Computed values

Compound; Symmetry; Theory; Reflectance R at λ = 555 nm [%]; Visible light transmittance of a film 10 nm thick [%]; ΔR between polarizations at 555 nm [points]; Intermediate-to-maximum principal plasma frequency ratio
SrHg; Pm-3m, cubic; r²SCAN; 67; 48; 0; 1